First-principles data

GaInN₂ [Pmn2₁, no. 31] / LAK (remark: doubtful) / hole effective mass m_h* harmonically averaged over directions 0.304 m_0